Simulation summary

scalar-relativistic MP2 run on an isolated pair of neutral Na and Au atoms, lowest electronic state found, relative to the separate atoms (remark: not checked against measurements) finished: interaction energy at a separation of 2 Å = -1.032 eV, interaction energy at a separation of 2.2 Å = -2.105 eV
scalar-relativistic ωB97M-V run on an isolated pair of neutral Ti and V atoms, lowest electronic state found, relative to the separate atoms (remark: not checked against measurements) finished: interaction energy at a separation of 0.5 Å = 968.9 eV, interaction energy at a separation of 0.6 Å = 531.5 eV, interaction energy at a separation of 0.7 Å = 285.3 eV, interaction energy at a separation of 0.8 Å = 162.8 eV, interaction energy at a separation of 0.9 Å = 97.70 eV, interaction energy at a separation of 1 Å = 58.00 eV
scalar-relativistic ωB97M-V run on an isolated pair of neutral Os and Bi atoms, lowest electronic state found, relative to the separate atoms (remark: not checked against measurements) finished: interaction energy at a separation of 1 Å = 377.1 eV, interaction energy at a separation of 1.1 Å = 242.4 eV
scalar-relativistic MP2 run on He + Tl system (two neutral atoms in free space), state: lowest found, energy reference: free atoms (remark: not checked against measurements; lacks spin-orbit coupling, which matters here) finished: interaction energy at a separation of 1.2 Å = 12.35 eV, interaction energy at a separation of 1.3 Å = 8.459 eV, interaction energy at a separation of 1.4 Å = 5.865 eV, interaction energy at a separation of 1.5 Å = 4.107 eV, interaction energy at a separation of 1.6 Å = 2.896 eV, interaction energy at a separation of 1.8 Å = 1.455 eV
scalar-relativistic Hartree-Fock run on Ne + W system (two neutral atoms in free space), state: lowest found, energy reference: free atoms (remark: not checked against measurements) finished: interaction energy at a separation of 0.25 Å = 7070.1 eV, interaction energy at a separation of 0.3 Å = 4543.7 eV, interaction energy at a separation of 0.35 Å = 3013.8 eV, interaction energy at a separation of 0.4 Å = 2081.4 eV, interaction energy at a separation of 0.45 Å = 1484.8 eV, interaction energy at a separation of 0.5 Å = 1081.0 eV
scalar-relativistic Hartree-Fock run on an isolated pair of neutral Sc and Os atoms, lowest electronic state found, relative to the separate atoms (remark: not checked against measurements) finished: interaction energy at a separation of 0.7 Å = 662.3 eV, interaction energy at a separation of 0.8 Å = 383.8 eV, interaction energy at a separation of 0.9 Å = 226.8 eV
scalar-relativistic ωB97M-V run on an isolated pair of neutral F and Hg atoms, lowest electronic state found, relative to the separate atoms (remark: not checked against measurements) finished: interaction energy at a separation of 1.2 Å = 30.29 eV, interaction energy at a separation of 1.3 Å = 17.51 eV, interaction energy at a separation of 1.4 Å = 9.527 eV, interaction energy at a separation of 1.5 Å = 4.626 eV, interaction energy at a separation of 1.6 Å = 1.680 eV, interaction energy at a separation of 1.8 Å = -0.974 eV
scalar-relativistic PBE0 run on an isolated pair of neutral Mn and Ga atoms, lowest electronic state found, relative to the separate atoms (remark: not checked against measurements) finished: interaction energy at a separation of 0.25 Å = 8251.9 eV, interaction energy at a separation of 0.3 Å = 5350.2 eV, interaction energy at a separation of 0.35 Å = 3671.0 eV, interaction energy at a separation of 0.4 Å = 2547.8 eV, interaction energy at a separation of 0.45 Å = 1751.8 eV, interaction energy at a separation of 0.5 Å = 1234.2 eV